## La6IrGe2 (P-62m)
r²SCAN results
reflection dip wavelength λ_dip: 500 nm
reflectance at the dip minimum: 45 %

## CsCoF4 (I4/mcm)
r²SCAN+U results
mean atoms-in-molecules (AIM) basin volume for Cs: 34.5 Å^3
mean atoms-in-molecules (AIM) basin volume for Co: 7.3 Å^3
mean atoms-in-molecules (AIM) basin volume for F: 15.0 Å^3

## ScZr2As3 (C2/m)
r²SCAN results
mean atomic volume: 21.0 Å³/atom

## SrBi2FeO6 (R3)
r²SCAN+U results
bulk modulus B: 114 GPa

## TmNiGa (Pnma)
r²SCAN results
bulk modulus B: 107 GPa

## La5Bi3Br (P63/mcm)
r²SCAN+rVV10 results
total magnetic moment per atom: 0.00 μB per atom

## (H3O)2KAlF6 (Pa-3)
r²SCAN results
main component V_zz of the EFG tensor at H: 1.98 ×10²¹ V/m²
EFG asymmetry parameter η at the H site: 0.18
modulus of the hydrogen nuclear quadrupole coupling e²Qq/h: 0.137 MHz
highest H NQR frequency: 0.109 MHz
main component V_zz of the EFG tensor at F: 6.22 ×10²¹ V/m²
EFG asymmetry parameter η at the F site: 0.82

## SrCu6Si4 (P-6m2)
r²SCAN results
partial DOS of Sr 4d states at E_F per eV and Sr atom: 0.27
partial DOS of Cu 3d states at E_F per eV and Cu atom: 0.13
partial DOS of Si 3p states at E_F per eV and Si atom: 0.44

## IO2F (P212121)
r²SCAN+rVV10 results
elastic stiffness C44: 26.8 GPa
elastic stiffness C55: 24.5 GPa
elastic stiffness C66: 29.8 GPa

## Rb4B9S9 (P-1)
r²SCAN shifted to the HSE06 gap results
energy at which direct absorption first reaches 1 per micrometre: 4.20 eV
calculated excess of the optical onset over the energy gap: 0.14 eV
energy at which direct absorption first reaches 10 per micrometre: 4.45 eV
absorption coefficient at 589 nm from direct transitions: 0.00 per μm
theoretical maximum power conversion efficiency of a 0.5 μm thick solar cell from direct absorption: 0.0 %

## CuCrZrS4 (Imma)
r²SCAN results
elastic stiffness C11: 160 GPa
elastic stiffness C12: 53.0 GPa
elastic stiffness C13: 63.4 GPa
elastic stiffness C22: 149 GPa
elastic stiffness C23: 70.3 GPa
elastic stiffness C33: 127 GPa

## TaAlGe (Fdd2)
r²SCAN results
remark: metallic, and in good metals electrons carry most of the heat
Pugh's ductility index (B/G): 1.57
longitudinal sound velocity: 5.51 km s⁻¹
S-wave velocity V_S: 3.23 km s⁻¹
average sound velocity: 3.58 km s⁻¹
Debye temp.: 423 K
minimum lattice contribution to the thermal conductivity: 1.0 W m-1 K-1